Simulation summary

interstitial-type H defect near the boundary of non-crystalline HfO2 on non-crystalline SiO2, 0.4 Å from interface 2 in a-SiO2, bonded to 1 O for q = +1 and to 1 Si for q = -1 / TASK (remark: one site in one model; a metastable level in HSE06; the H stays a proton, with its electrons on the stack's own atoms; not converged with the cell's size; its depth differs with its charge; the same calculation in HSE06 missed its lab check) / transition level above valence band of amorphous HfO2 (0/-1) 1.37 eV